| formula | symmetry | theory | remark | hole effective mass (harmonic mean over directions) [mₑ] |
|---|---|---|---|---|
| NbLaCa2O6 | Fm-3m | PBEsol | doubtful | 0.739 |